compound & system & method & remark & result \\
\hline
gas-phase protolysis Ti(N(CH3)2)2Cl2 + CH3OH → Ti(N(CH3)2)2(CH3O)Cl + HCl & - & transition-state theory with Eckart tunneling on ωB97M-V//ωB97X-D3(BJ) & this method missed its lab check on rates & log10 of the reaction probability per collision (100 °C, high-pressure limit) -7.8; log10 of the reaction probability per collision (200 °C, high-pressure limit) -7.4; log10 of the reaction probability per collision (300 °C, high-pressure limit) -7.1; log10 of the reaction probability per collision (400 °C, high-pressure limit) -6.8 \\
gas-phase ligand exchange Ta((CH3)3CN)(N(CH3)2)3 + BCl3 → Ta((CH3)3CN)(N(CH3)2)2Cl + BCl2N(CH3)2 & - & transition-state theory with Eckart tunneling on ωB97M-V//ωB97X-D3(BJ) & not checked against measurements; in ωB97M-V at 300 °C it's limited by collisions, so only an upper bound; overstated, as the saddle lies below the reactants & log10 of the reaction probability per collision (100 °C, high-pressure limit) 0.0; log10 of the reaction probability per collision (200 °C, high-pressure limit) 0.0; log10 of the reaction probability per collision (300 °C, high-pressure limit) 0.0; log10 of the reaction probability per collision (400 °C, high-pressure limit) 0.0 \\
bimolecular gas-phase exchange SiHF$_{3}$ + AlH$_{3}$ → SiH$_{2}$F$_{2}$ + AlH$_{2}$F & - & transition-state theory with Eckart tunneling on ωB97M-V//ωB97X-D3(BJ) & not checked against measurements; overstated, as the saddle lies below the reactants & log10 of the reaction probability per collision (100 °C, high-pressure limit) -4.3; log10 of the reaction probability per collision (200 °C, high-pressure limit) -4.2; log10 of the reaction probability per collision (300 °C, high-pressure limit) -4.2; log10 of the reaction probability per collision (400 °C, high-pressure limit) -4.1 \\
bimolecular gas-phase exchange WF$_{6}$ + GeH$_{4}$ → WHF$_{5}$ + GeH$_{3}$F & - & transition-state theory with Eckart tunneling on ωB97M-V//ωB97X-D3(BJ) & not checked against measurements & log10 of the reaction probability per collision (100 °C, high-pressure limit) -23.0; log10 of the reaction probability per collision (200 °C, high-pressure limit) -18.8; log10 of the reaction probability per collision (300 °C, high-pressure limit) -16.1; log10 of the reaction probability per collision (400 °C, high-pressure limit) -14.2 \\
gas-phase conversion of MoF$_{6}$ to MoBrF$_{5}$ via protonolysis by HBr with release of HF & - & transition-state theory with Eckart tunneling on ωB97M-V//ωB97X-D3(BJ) & this method missed its lab check on rates; part of the path wasn't followed, so the barrier may be higher & log10 of the reaction probability per collision (100 °C, high-pressure limit) -17.0; log10 of the reaction probability per collision (200 °C, high-pressure limit) -14.2; log10 of the reaction probability per collision (300 °C, high-pressure limit) -12.3; log10 of the reaction probability per collision (400 °C, high-pressure limit) -10.9 \\
the gas-phase protolysis Mo((CH3)3CN)2(N(CH3)2)2 + N2H4 → Mo((CH3)3CN)2(N(CH3)2)(NH2NH) + HN(CH3)2 & - & transition-state theory with Eckart tunneling on ωB97M-V//ωB97X-D3(BJ) & this method missed its lab check on rates & log10 of the reaction probability per collision (100 °C, high-pressure limit) -12.4; log10 of the reaction probability per collision (200 °C, high-pressure limit) -11.3; log10 of the reaction probability per collision (300 °C, high-pressure limit) -10.5; log10 of the reaction probability per collision (400 °C, high-pressure limit) -9.8 \\
gas-phase protolysis Rh(EtCp)(cod) + HCOOH → Rh(HCOO)(cod) + EtCpH & EtCpH: 1-ethylcyclopentadiene, cod: 1,5-cyclooctadiene & transition-state theory with Eckart tunneling on ωB97M-V//ωB97X-D3(BJ) & this method missed its lab check on rates; part of the path wasn't followed, so the barrier may be higher & log10 of the reaction probability per collision (100 °C, high-pressure limit) -20.0; log10 of the reaction probability per collision (200 °C, high-pressure limit) -17.1; log10 of the reaction probability per collision (300 °C, high-pressure limit) -15.2; log10 of the reaction probability per collision (400 °C, high-pressure limit) -13.8 \\
gas-phase silylation reaction ZnCl$_{2}$ + Si$_{2}$Cl$_{6}$ → Zn(SiCl$_{3}$)Cl + SiCl$_{4}$ & - & transition-state theory with Eckart tunneling on ωB97M-V//ωB97X-D3(BJ) & not checked against measurements & log10 of the reaction probability per collision (100 °C, high-pressure limit) -25.8; log10 of the reaction probability per collision (200 °C, high-pressure limit) -21.3; log10 of the reaction probability per collision (300 °C, high-pressure limit) -18.4; log10 of the reaction probability per collision (400 °C, high-pressure limit) -16.3 \\
bimolecular gas-phase exchange GeH$_{4}$ + SiCl$_{4}$ → GeH$_{3}$Cl + SiHCl$_{3}$ & - & transition-state theory with Eckart tunneling on ωB97M-V//ωB97X-D3(BJ) & not checked against measurements & log10 of the reaction probability per collision (100 °C, high-pressure limit) -31.9; log10 of the reaction probability per collision (200 °C, high-pressure limit) -25.9; log10 of the reaction probability per collision (300 °C, high-pressure limit) -22.0; log10 of the reaction probability per collision (400 °C, high-pressure limit) -19.2 \\
gas-phase conversion of TaCl$_{5}$ to TaBrCl$_{4}$ via protonolysis by HBr with release of HCl & - & transition-state theory with Eckart tunneling on ωB97M-V//ωB97X-D3(BJ) & this method missed its lab check on rates & log10 of the reaction probability per collision (100 °C, high-pressure limit) -6.8; log10 of the reaction probability per collision (200 °C, high-pressure limit) -6.1; log10 of the reaction probability per collision (300 °C, high-pressure limit) -5.7; log10 of the reaction probability per collision (400 °C, high-pressure limit) -5.3 \\
gas-phase oxidative addition Ir(MeCp) + H2S → IrH(MeCp)(SH) & - & transition-state theory with Eckart tunneling on ωB97M-V//ωB97X-D3(BJ) & this method missed its lab check on rates; in ωB97M-V at 300 °C it's limited by collisions, so only an upper bound; needs a change of spin, so may be far slower; overstated, as the saddle lies below the reactants; may be far slower at low pressure; strong spin-orbit coupling is left out & log10 of the reaction probability per collision (100 °C, triplet path, high-pressure limit) 0.0; log10 of the reaction probability per collision (200 °C, triplet path, high-pressure limit) 0.0; log10 of the reaction probability per collision (300 °C, triplet path, high-pressure limit) 0.0; log10 of the reaction probability per collision (400 °C, triplet path, high-pressure limit) 0.0 \\
gas-phase ligand exchange Ir(hfac)(CO)2 + SiH2Cl2 → IrCl(CO)2 + SiH2ClOC(CF3)(CHC(CF3)(O)) & hfac: hexafluoroacetylacetonate & transition-state theory with Eckart tunneling on ωB97M-V//ωB97X-D3(BJ) & not checked against measurements & log10 of the reaction probability per collision (100 °C, high-pressure limit) -19.0; log10 of the reaction probability per collision (200 °C, high-pressure limit) -16.3; log10 of the reaction probability per collision (300 °C, high-pressure limit) -14.5; log10 of the reaction probability per collision (400 °C, high-pressure limit) -13.3 \\
gas-phase protolysis MoH2(EtCp)2 + HCOOH → MoH(EtCp)2(HCOO) + H2 & - & transition-state theory with Eckart tunneling on ωB97M-V//ωB97X-D3(BJ) & this method missed its lab check on rates & log10 of the reaction probability per collision (100 °C, high-pressure limit) -24.3; log10 of the reaction probability per collision (200 °C, high-pressure limit) -20.3; log10 of the reaction probability per collision (300 °C, high-pressure limit) -17.7; log10 of the reaction probability per collision (400 °C, high-pressure limit) -15.8 \\
the gas-phase insertion NbH3Cp2 + SiF2 → NbH2(SiHF2)Cp2 & - & transition-state theory with Eckart tunneling on ωB97M-V//ωB97X-D3(BJ) & this method missed its lab check on rates; overstated, as the saddle lies below the reactants; may be far slower at low pressure & log10 of the reaction probability per collision (100 °C, high-pressure limit) -6.3; log10 of the reaction probability per collision (200 °C, high-pressure limit) -6.2; log10 of the reaction probability per collision (300 °C, high-pressure limit) -6.1; log10 of the reaction probability per collision (400 °C, high-pressure limit) -6.0 \\
bimolecular gas-phase exchange RuH(O)F$_{3}$ + SiH$_{4}$ → RuH$_{2}$(O)F$_{2}$ + SiH$_{3}$F & - & transition-state theory with Eckart tunneling on ωB97M-V//ωB97X-D3(BJ) & not checked against measurements; a species has a lower, rearranged form & log10 of the reaction probability per collision (100 °C, high-pressure limit) -11.8; log10 of the reaction probability per collision (200 °C, high-pressure limit) -10.2; log10 of the reaction probability per collision (300 °C, high-pressure limit) -9.1; log10 of the reaction probability per collision (400 °C, high-pressure limit) -8.4 \\
gas-phase abstraction pathway from Ta(CH$_{3}$)$_{3}$Cl$_{2}$ + Cl to Ta(CH$_{2}$)(CH$_{3}$)$_{2}$Cl$_{2}$ + HCl & - & transition-state theory with Eckart tunneling on ωB97M-V//ωB97X-D3(BJ) & not checked against measurements; overstated, as the saddle lies below the reactants & log10 of the reaction probability per collision (100 °C, high-pressure limit) -0.7; log10 of the reaction probability per collision (200 °C, high-pressure limit) -1.0; log10 of the reaction probability per collision (300 °C, high-pressure limit) -1.2; log10 of the reaction probability per collision (400 °C, high-pressure limit) -1.3 \\